DFT results

r²SCAN gives Cs8Rb2KNaAs4 [Imm2] (remark: doubtful: it includes the strain energy of another functional's geometry) a mixing energy relative to Cs$_4$RbKAs$_2$ and Cs$_4$RbNaAs$_2$ in the P$\bar{6}$m2 structure of -0.791 meV/atom.